First-principles data

Si substituting for Ir at the coincidence interface of IrAl(110) with Ta-terminated WC-type TaN(0001), one solute atom per 1.14 nm², matched at 9:16 surface cells, rotated by 5.9°, TaN strained by -0.4% and -4.2% | DFT-r2SCAN (remark: not checked against measurements; an idealized interface, with no sites tried inside the TaN) | segregation energy from a substitutional site in bulk IrAl (negative if bound) (most stable site) -1.51 eV
Ir substituting for Al at the coincidence interface of IrAl(110) with O-terminated α-quartz SiO2(0001), substituting on the most open Al site, one antisite atom per 1.27 nm², matched at 10:6 surface cells, rotated by 0°, SiO2 strained by 1.4% and -0.6% | DFT-r2SCAN (remark: not checked against measurements; an idealized interface, with no sites tried inside the SiO2; the partner has distorted; the host has moments that may be an artifact) | segregation energy from a substitutional site in bulk IrAl (negative if bound) -0.79 eV
IrAl (CsCl prototype), Σ3 (111)[1-10] symmetric tilt grain boundary, Ag on Ir site, one solute per 0.62 nm² of GB, occupying the most loosely packed Ir site | DFT-r2SCAN (remark: not checked against measurements) | segregation energy from a substitutional site in bulk IrAl (negative if bound) -0.94 eV